Formula; Case; Theory; Remark; Result
gas-phase reaction GaH2(OMe) → GaH + MeOH; -; transition-state theory on PBE0-D3(BJ); not checked against measurements; "log10 of the high-pressure-limit unimolecular rate constant k∞ in s⁻¹ at 200 °C -11.0; log10 of the high-pressure-limit unimolecular rate constant k∞ in s⁻¹ at 300 °C -6.6; log10 of the high-pressure-limit unimolecular rate constant k∞ in s⁻¹ at 400 °C -3.6"
bare a-InGaZnO4 surface; F atom (bonded to Si, and to Zn of the surface) of intact adsorbed SiF4, adsorbate coverage of 0.86 per nm²; r²SCAN ΔSCF on r²SCAN+rVV10 geometries; "not checked against measurements; one small patch, and a learned potential made the glass"; "chemical shift ΔE_b of the fluorine 1s binding energy relative to fluorine bonded to silicon in SiF4 vapour -2.97 eV; F 1s CLS in the initial-state approximation, relative to F bonded to Si in isolated SiF4 molecules -0.83 eV; F 1s BE shift due to final-state effects, referenced to F bound to Si in SiF4 vapor -2.14 eV"